First-principles data

atomic O adsorbed on Ir(111) precovered with 5.8 CO per nm², 1.03 nm² cell | rev-vdW-DF2 | shortest O–Ir bond length between adsorbate and surface 2.06 angstrom